Task: estimate the DFT-r2SCAN result for monoclinic CoNiAlSi2 (space group P2/c) (SL with (m, n) = (2, 2)).
Answer: mean distance from Co to its 11 nearest neighbours 2.457 Å and mean distance from Ni to its 11 nearest neighbours 2.478 Å